Simulation summary

tetragonal PbTiO3 with a 180° domain wall parallel to (100), held at its room-temperature lattice by DFT-PBEsol (remark: the same calculation in r2SCAN+rVV10 missed its lab check) => tanh-profile domain wall width, 2ξ 3.5 angstrom